Computed values

With r2SCAN ΔSCF, we obtain for an O atom (neighbours Ga at 1.80 Å (which has 4 O), Zn at 1.89 Å (4 O), Zn at 1.95 Å (4 O)) in amorphous In-Ga-Zn oxide (In:Ga:Zn = 1:3:6) (defect-free, quenched sample 8) (remark: not checked against measurements; a learned potential made the glass) an O 1s core-level shift (CLS) from the mean O binding energy in the pristine film of -0.33 eV. Calculations on a nearest-neighbor W<sub>Hf</sub>–H<sub>i</sub> pair in HfZrO<sub>4</sub> (HZO) in Pc, monoclinic (polar orthorhombic phase, Hf and Zr in alternate (001) planes, charge +1, spin 1, about C1 symmetry, nucleus: Zr with 7 O at 2.03 to 2.27 Å, 3.37 Å from the atom with the most spin) with HSE06 (remark: hardly checked against measurements for such a metal; the isotropic part is numerically unsure by about 3 MHz; the isotropic part lacks core polarization) yield a ⁹¹Zr principal hyperfine coupling constant of smallest magnitude of -6.92 MHz, a ⁹¹Zr principal hyperfine coupling constant of intermediate magnitude of -7.57 MHz and an A(⁹¹Zr) principal value (largest in magnitude) of -8.31 MHz. Calculations on Zn diffusion along the (11-24)[1-100] symmetric tilt grain boundary in hcp Ru with PBEsol (remark: the same calculation in r2SCAN missed its lab check) yield an activation energy Q for diffusion parallel to [1-100], incl. any defect formation of 3.00 eV, an activation energy Q for diffusion parallel to [22-4-3], incl. any defect formation of 2.66 eV, an activation energy in the easiest direction minus the bulk value of -2.33 eV and an activation energy of the triple product sδD_gb minus that of bulk diffusion (easiest direction) of -3.08 eV. With LC-ωPBE-D3(BJ)/SMD//B3LYP-D4 with no outer waters, we obtain for the [TeOF<sub>5</sub>(OH)]²⁻ + 2 H⁺ + 2 e⁻ ⇌ [TeF<sub>5</sub>(OH)]²⁻ + H<sub>2</sub>O couple in water (remark: the same calculation in ωB97M-V/SMD missed its lab check; the method's mean absolute error on like measurements is 0.44 V) a standard reduction potential vs. SHE of 1.23 V. Calculations on an O atom (bonded to 1 In and 3 Zn; 3.17 Å from the defect) at interstitial H (charge -1; as H on metal; nearest metals Zn at 1.7 Å, Zn at 1.9 Å, In at 2.3 Å, Zn at 2.5 Å and Zn at 3.1 Å) in amorphous In-Ga-Zn oxide (In:Ga:Zn = 5:1:6) with HSE06 on r2SCAN geometries (remark: such values missed their lab check; a learned potential made the glass; usually not the lowest form at this charge; includes a lasting rearrangement of the glass) yield a ¹⁷O NMR quadrupolar coupling parameter C_Q of -1.59 MHz. Calculations on a Si atom (bonded to 3 H and Si, and to O and Hf of the surface) of intact adsorbed Si2H6 on pristine monoclinic HfO<sub>2</sub>(001) (0.95 nm⁻² coverage) with PBEsol ΔSCF on r2SCAN+rVV10 geometries (remark: its lab check passed, but had no case like this; the surface is metastable, as it has a lower form; at best metastable, as a reacted form is lower; a bond of the surface opens) yield a binding energy E<sub>b</sub> of the silicon 2p3/2 level with respect to the vacuum level of the surface without adsorbates (calibrated to one measured line) of 106.83 eV. With r2SCAN+rVV10, we obtain for Pca2₁ Hf<sub>0.5</sub>Zr<sub>0.5</sub>O<sub>2</sub> with Sc on 9.38% and V on 9.38% of the cation sites (0 GPa, Hf<sub>13</sub>Zr<sub>13</sub>Sc<sub>3</sub>V<sub>3</sub>O<sub>64</sub> quasirandom supercell, single configuration) (remark: not checked against measurements) a lattice constant a of 5.275 Å, a cell parameter b of 5.004 Å and a unit-cell edge c of 5.050 Å. Calculations on a nearest-neighbor F<sub>O</sub>–V<sub>Be</sub> pair in wurtzite beryllia (most favourable atomic arrangement for each defect charge) with r²SCAN (remark: not checked against measurements) yield a min eig(P<sub>ij</sub>), elastic dipole tensor, q = -1, E<sub>F</sub> − E<sub>VBM</sub> = 0 (positive for expansion) of 0.2 eV, an intermediate principal component of the defect elastic dipole in charge state -1, Fermi energy at the valence-band maximum, positive for a defect that expands the host of 6.6 eV and a P<sub>max</sub>(q = -1, E<sub>F</sub> = E<sub>VBM</sub>), largest eigenvalue of the elastic dipole tensor (positive = expansion) of 7.3 eV. Calculations on Re on Nb's site in NbAl3 in I4/mmm with r²SCAN yield a Bader charge on Re of -3.68 e, a magnetic moment on the Re atom of 0 μ_B, an Ω<sub>rel</sub> of -6.7 Å3 and a shortest Re-Al interatomic distance of 2.68 Å. Calculations on gaseous ZnC10H15 in the saturated vapor over solid Zn2(C5Me5)2 (molecular crystal, space group P-1, 2 formula units per primitive cell) with r2SCAN-D4//rev-vdW-DF2 (remark: the same calculation in rev-vdW-DF2 missed its lab check on differences between like compounds; melting and decomposition are ignored; this method overstates metal-organics' vapor pressures, on average over tenfold; a very soft mode may overstate the entropy and pressure) yield an equilibrium mole fraction at the temperature corresponding to a vapor pressure of 1 mmHg of 4.9e-14. Calculations on amorphous Zr<sub>41</sub>Si<sub>11</sub>N<sub>48</sub> with one added P atom (relaxation started from the biggest holes in the network, averaged over sites) with r²SCAN (remark: a learned potential made the glass) yield a Bader charge of P at rest of -1.14 e, a volume assigned to phosphorus at rest by Bader partitioning of the charge density of 23.3 Å3, a P magnetic moment at the energy minimum of 0 μ_B and a d<sub>NN</sub> of P at its relaxed site of 2.17 Å. Calculations on a C atom (in a molecule with no bond to the surface; bonded to 3 H and N; one of 2 alike) of intact adsorbed 1,3-dimethylimidazol-2-ylidene on Si(100)-(2×1) slab with one OH at the same end of every dimer in a row and one H at the opposite end (0.85 nm⁻² coverage) with PBEsol ΔSCF on r2SCAN+rVV10 geometries (remark: not checked against measurements; the surface is metastable, as it has a lower form; at best metastable, as a reacted form is lower) yield a core-level C 1s binding-energy shift (relative to C bonded to 3 H and N in gaseous IMe) of -0.31 eV.